{"compound": "the reaction CH2CH* + O* → CH2C* + OH* on Mo(111)", "method": "RPBE//rev-vdW-DF2", "ΔE‡ from the separately adsorbed reactants [eV]": 0.81}
{"compound": "step in which adsorbed CH2CCC and adsorbed O react to give adsorbed CHCCC and adsorbed OH on Ru(0001)", "method": "RPBE//rev-vdW-DF2", "ΔE‡ from the separately adsorbed reactants [eV]": 1.83}